Computed values

AlFe5Ti4 (space group P4/mmm), neutral V_{Al}, supercell size: 40 atoms by r2SCAN -> DOS near EF (about ±0.4 eV) 0.494 states/eV per atom, spin polarization ratio near the Fermi energy -16.55 %, net magnetic moment of the simulation cell (spin only) 9.702 μB, highest spin magnetic moment among all atomic sites 1.871 μB
Sc2H2ClBr3 (space group P3m1), S_{Br} (site 3 of 3), 1 out of 12 by r2SCAN+D3(BJ) -> substitution energy E_sub 2.27 eV
Mg4La3 (space group I4/mmm), (101) surface, 10.3 Å film by PBEsol -> work function Φ 3.29 eV
TaZr3Y3N8 (space group R-3m), neutral Y_{Zr}, supercell size: 30 atoms by r2SCAN -> average outward displacement of the defect's nearest neighbors 0.068 Å, maximum change in position of a host atom 0.070 Å
GaCd2LiSe4 (space group I-42m) by HSE06 -> volume 26.3 Å³/atom
Ni4Co2Fe3Mn (space group Pmm2) by SevenNet-0 (machine-learned potential) -> transverse acoustic velocity vT in polycrystalline form 2.675 km s⁻¹, Debye temperature (elastic) 402.7 K
Ca2Au3Al4Si2 (space group Cmmm) by PBEsol -> ΔEf -0.60 eV per atom
Cu4AgTi (space group F-43m), Au_{Cu}, 1 out of 16 by r2SCAN+SOC (remark: doubtful: it includes the strain energy of another functional's geometry) -> substitution energy E_sub -0.07 eV
In5GaS8 (space group I-4), neutral In interstitial, 28-atom cell by r2SCAN -> DOS near EF (about ±0.4 eV) 0.220 states/eV per atom
TaV2W3 (space group P4/mmm), (110) surface, 8.8 Å film by HSE06 -> work function Φ 4.93 eV
CN (space group Pnnm), B_{N}, 1 out of 16 by r2SCAN+rVV10 -> calculated HOMO-LUMO gap 1.657 eV
ordered Ta0.5Nb0.5C (space group P4/nmm) by HSE12 -> DOS near EF (about ±0.4 eV) 0.256 states/eV per atom
ordered ZnS0.25Te0.75 (space group Cm), Al_{Zn} (site 4 of 4), with 6.25% aluminum by MGGAC -> calculated largest energy gap near the Fermi level 1.906 eV, calculated HOMO-LUMO gap 0.000 eV
Be3SeS2 (space group C2/m) by PET-OMat-S+D3(BJ) (machine-learned potential) -> bulk modulus B0 40 GPa
MnZnY2O6 (space group C2/m), Fe_{Mn}, 1 out of 4 by HSE06 -> unit-cell edge length a 9.335 Å, unit cell dimension b 5.300 Å, cell parameter along the c axis 5.343 Å, average bond length at the dopant site (6 nearest neighbors) 1.917 Å, per-atom volume change ΔV/V0 0.523 %
IrNiGe2Si2 (space group R-3m), neutral Ir vacancy, 24-atom cell, from the pure elements by r2SCAN -> energy of formation 1.90 eV